First-principles data

dissociative attachment process e + OsO2F2 → O + OsOF2⁻ in the gas phase
functional: B2GP-PLYP-D3(BJ)//ωB97X-D3(BJ)
remark: not checked against measurements
thermodynamic threshold energy at 0 K: 2.68 eV

fragmentation of an isolated Sc(NH2)3 molecule into Sc(NH2)2⁻ and NH2 upon electron attachment
functional: r²SCAN-D4//ωB97X-D3(BJ)
remark: not checked against measurements
thermodynamic threshold energy at 0 K: 3.75 eV

the gas-phase ion-pair formation e⁻ + SnMe2(SiH3) → SnMe(SiH3)⁺ (rearranged) + CH3⁻ + e⁻
functional: ωB97M-V//ωB97X-D3(BJ)
remark: not checked against measurements
thermodynamic threshold energy at 0 K: 8.79 eV

the gas-phase dissociative ionization e⁻ + TaCl4(SMe) → TaCl3(SMe) + Cl⁺ + 2 e⁻
functional: ωB97M-V//ωB97X-D3(BJ)
remark: not checked against measurements
thermodynamic threshold energy at 0 K: 16.53 eV

the gas-phase dissociative electron attachment e⁻ + ZnCl(NH2) → ZnCl⁻ + NH2
functional: B2GP-PLYP-D3(BJ)//ωB97X-D3(BJ)
remark: not checked against measurements
thermodynamic threshold energy at 0 K: 1.36 eV

gas-phase dissociative electron attachment e⁻ + AlMeI → AlMe + I⁻
functional: B2GP-PLYP-D3(BJ)//ωB97X-D3(BJ)
remark: not checked against measurements
thermodynamic threshold energy at 0 K: -0.69 eV

dissociative attachment process e + CrBr4 → Br + CrBr3⁻ in the gas phase
functional: B2GP-PLYP-D3(BJ)//ωB97X-D3(BJ)
remark: not checked against measurements; spin-contaminated
thermodynamic threshold energy at 0 K: -1.48 eV

gas-phase dissociative ionization e⁻ + Fe(acac) → Fe⁺ + acac + 2 e⁻, acac: acetylacetonato
functional: ωB97M-V//ωB97X-D3(BJ)
remark: not checked against measurements; a ground state's spin is unsure
thermodynamic threshold energy at 0 K: 11.29 eV

the gas-phase dissociative ionization e⁻ + Sn(tBu)(NMe2)2 → Sn(NMe2)2⁺ + tBu + 2 e⁻
functional: ωB97M-V//ωB97X-D3(BJ)
remark: not checked against measurements
thermodynamic threshold energy at 0 K: 7.70 eV

gas-phase dissociative electron attachment e⁻ + InMe(PH3) → InMe⁻ + PH3
functional: r²SCAN-D4//ωB97X-D3(BJ)
remark: not checked against measurements
thermodynamic threshold energy at 0 K: -0.13 eV

gas-phase dissociative ionization e⁻ + MoCl(OEt) → Mo(OEt) + Cl⁺ + 2 e⁻
functional: B2GP-PLYP-D3(BJ)//ωB97X-D3(BJ)
remark: not checked against measurements
thermodynamic threshold energy at 0 K: 17.27 eV

gas-phase ion-pair formation e⁻ + AlMe → Al⁺ + CH3⁻ + e⁻
functional: PBE0-D3(BJ)//ωB97X-D3(BJ)
remark: not checked against measurements
thermodynamic threshold energy at 0 K: 9.10 eV

gas-phase dissociative electron attachment e⁻ + SiBr(OMe) → Si(OMe)⁻ + Br
functional: r²SCAN-D4//ωB97X-D3(BJ)
remark: not checked against measurements
thermodynamic threshold energy at 0 K: 3.34 eV

the gas-phase dissociative ionization e⁻ + PH2(NH2) → PH2 + NH2⁺ + 2 e⁻
functional: ωB97M-V//ωB97X-D3(BJ)
remark: not checked against measurements
thermodynamic threshold energy at 0 K: 14.37 eV

dissociative (e, 2e) ionization of an isolated (CuCl)2 cluster into CuCl⁺ and CuCl
functional: PBE0-D3(BJ)//ωB97X-D3(BJ)
remark: not checked against measurements
thermodynamic threshold energy at 0 K: 12.14 eV

the gas-phase dissociative electron attachment e⁻ + GaMePh → GaPh + CH3⁻
functional: r²SCAN-D4//ωB97X-D3(BJ)
remark: not checked against measurements
thermodynamic threshold energy at 0 K: 1.56 eV

gas-phase dissociative ionization e⁻ + Si(NMe2)3(OEt) → Si(NMe2)3 + OEt⁺ (rearranged) + 2 e⁻
functional: B2GP-PLYP-D3(BJ)//ωB97X-D3(BJ)
remark: not checked against measurements
thermodynamic threshold energy at 0 K: 11.46 eV

gas-phase dissociative electron attachment e⁻ + InMe2(SMe) → InMe(SMe) + CH3⁻
functional: B2GP-PLYP-D3(BJ)//ωB97X-D3(BJ)
remark: not checked against measurements
thermodynamic threshold energy at 0 K: 2.63 eV

gas-phase ion-pair formation e⁻ + LaCl3(OMe2) → LaCl2(OMe2)⁺ + Cl⁻ + e⁻
functional: r²SCAN-D4//ωB97X-D3(BJ)
remark: not checked against measurements
thermodynamic threshold energy at 0 K: 7.00 eV

gas-phase dissociative electron attachment e⁻ + ZnEt(NHMe) → ZnEt + NHMe⁻
functional: CCSD(T)//ωB97X-D3(BJ)
remark: not checked against measurements
thermodynamic threshold energy at 0 K: 2.92 eV

gas-phase dissociative ionization e⁻ + Ni(CO)2(py) → Ni(CO)2 + pyridine⁺ + 2 e⁻, py: pyridine
functional: ωB97M-V//ωB97X-D3(BJ)
remark: not checked against measurements
thermodynamic threshold energy at 0 K: 10.12 eV

F⁻ formation via the gas-phase ion-pair process IF + e → F⁻ + I⁺ + e
functional: ωB97M-V//ωB97X-D3(BJ)
remark: not checked against measurements
thermodynamic threshold energy at 0 K: 9.64 eV

gas-phase ion-pair formation e⁻ + Rh(hfac)(cod) → Rh(hfac)⁻ + cod⁺ + e⁻, cod: 1,5-cyclooctadiene, hfac: hexafluoroacetylacetonato
functional: ωB97M-V//ωB97X-D3(BJ)
remark: not checked against measurements; the double hybrid and the other functionals disagree; spin-contaminated
thermodynamic threshold energy at 0 K: 10.59 eV

dissociative attachment process e + ReH3 → H + ReH2⁻ in the gas phase
functional: r²SCAN-D4//ωB97X-D3(BJ)
remark: not checked against measurements; a ground state's spin is unsure
thermodynamic threshold energy at 0 K: 1.55 eV

dissociative attachment process e + ZrCl2(OH) → Cl + ZrCl(OH)⁻ in the gas phase
functional: PBE0-D3(BJ)//ωB97X-D3(BJ)
remark: not checked against measurements
thermodynamic threshold energy at 0 K: 4.46 eV

gas-phase dissociative electron attachment e⁻ + InMe2(NC4H8) → InMe(NC4H8)⁻ + CH3, ligand: pyrrolidino
functional: B2GP-PLYP-D3(BJ)//ωB97X-D3(BJ)
remark: not checked against measurements
thermodynamic threshold energy at 0 K: 1.03 eV

NF⁺ formation from gas-phase FNO (e⁻ + FNO → NF⁺ + O + 2e⁻)
functional: PBE0-D3(BJ)//ωB97X-D3(BJ)
remark: not checked against measurements
thermodynamic threshold energy at 0 K: 17.99 eV

the gas-phase dissociative ionization e⁻ + SnO(OH)2 → Sn(OH)2⁺ + O + 2 e⁻
functional: B2GP-PLYP-D3(BJ)//ωB97X-D3(BJ)
remark: not checked against measurements
thermodynamic threshold energy at 0 K: 11.87 eV

gas-phase ion-pair formation e⁻ + AlCl(OtBu) → AlCl⁻ + OtBu⁺ (rearranged) + e⁻
functional: PBE0-D3(BJ)//ωB97X-D3(BJ)
remark: not checked against measurements
thermodynamic threshold energy at 0 K: 8.52 eV

the gas-phase dissociative electron attachment e⁻ + TaOF2 → TaF2 + O⁻
functional: ωB97M-V//ωB97X-D3(BJ)
remark: not checked against measurements; a ground state's spin is unsure
thermodynamic threshold energy at 0 K: 6.47 eV

gas-phase dissociative ionization e⁻ + SnCl2(OMe) → SnCl2⁺ + OCH3 + 2 e⁻
functional: r²SCAN-D4//ωB97X-D3(BJ)
remark: not checked against measurements
thermodynamic threshold energy at 0 K: 11.14 eV

gas-phase ion-pair formation e⁻ + HfCl3(OtBu) → HfCl2(OtBu)⁺ + Cl⁻ + e⁻
functional: PBE0-D3(BJ)//ωB97X-D3(BJ)
remark: not checked against measurements
thermodynamic threshold energy at 0 K: 8.64 eV